DFT results

Calculations on tetragonal Ba2FeNbO6 in P4/mmm ((001) biaxial strain, ε = -1.5%) with CHGNet 0.3.0 (machine-learned potential) yield a V/N of 13.8 Å^3/atom. Calculations on KLaSn2O6 in P4/mmm (+2.4% biaxial strain in the (001) plane) with r2SCAN yield a V/N of 13.9 Å^3/atom. Calculations on monoclinic In3GaTeSe3 in Pm ((001) biaxial strain, ε = -2.25%) with PBE+D3(BJ) yield a V/N of 28.6 Å^3/atom. With GFN1-xTB (tight binding), we obtain for rhombohedral InGa2Al2P5 in R3m ((11-20) biaxial strain, ε = +3%) a V/N of 23.6 Å^3/atom.